r2SCAN+rVV10 gives the etch step (*O)2SiF2 + HCl(g) → (*O)SiClF2 + *OH (HCl breaking the Si-O back bond) on α-quartz SiO$_2$(0001) slab terminated with 9.7 fluorine atoms per nm² (cell area 1.44 nm²) a Si–Cl distance of the newly created bond at the product geometry of 1.99 Å and an O–H distance of the newly created bond at the product geometry of 0.96 Å.
RPBE//rev-vdW-DF2 gives the reaction Rh(CH$_2$CHCH$_2$)$_3$* + H* → Rh(CH$_2$CHCH$_2$)$_2$* + CH$_3$CHCH$_2$* on the Rh(211) surface (remark: this method puts whole depositions too far uphill) a surface reaction energy ΔE, each adsorbate in its own cell of -1.14 eV.